First-principles data

Q: What does HSE06-D3(BJ)//r2SCAN+rVV10 give for the reaction O-Ni(C5H5)* + N2H4 → O-Ni(NHNH2)* + CpH (co-reactant's ligand exchange; following O-H* + NiCp2 → O-Ni(C5H5)* + CpH; the grafted Ni is bonded to one O of the surface) on α-cristobalite SiO2(101) with 4.9 single silanols per nm² (1.63 nm² cell) (remark: r2SCAN+rVV10 missed its lab check on barriers)?
A: The ΔE‡ (from the adsorbed state) is 1.69 eV, the TS energy vs. separated reactants is 0.52 eV, the E<sub>b</sub>,rev referenced to the adsorbed products is -0.05 eV and the max(E<sub>j</sub> − E<sub>i</sub>) over all states i and later states j of the reaction path, including the desorbed state is 1.74 eV.

Q: What does RPBE//r2SCAN+rVV10 give for the etch step Cl2(g) → Cl (on a further Ge) + Cl (on the site's own Ge and its neighbour Ge), with the surface's Ge-Ge and Ge-Ge parted (the first reaction of Cl2 near the Ge-Ge back bond of (*Ge)(*GeH)2GeCl) on Ge(110), with one H on each top Ge atom (1.36 nm² cell) (remark: r2SCAN+rVV10 missed its lab check on barriers; another bond may react more easily)?
A: The barrier height measured from the adsorbed state is 0.61 eV, the E<sub>TS</sub> relative to the separated reactants is 0.71 eV, the energy barrier for the back reaction is 0.88 eV and the overall activation barrier (maximum energy increase from any state to a subsequent one) is 0.71 eV.

Task: estimate the rev-vdW-DF2//r2SCAN+rVV10 result for the etch step COF2(g) → COF (on 1 N) + F (on 1 Si) (COF2 breaking its C-F bond) on bare (10-10) surface of β-Si<sub>3</sub>N<sub>4</sub> (simulation box with 1.32 nm² in-plane area) (remark: not checked against measurements; a higher saddle may lie on the way; a lower path may exist).
Answer: barrier height ΔE‡ above the adsorbed pre-reaction complex 0.64 eV, E<sub>TS</sub> (relative to separated reactants) -0.21 eV and energy barrier for the reverse reaction 1.72 eV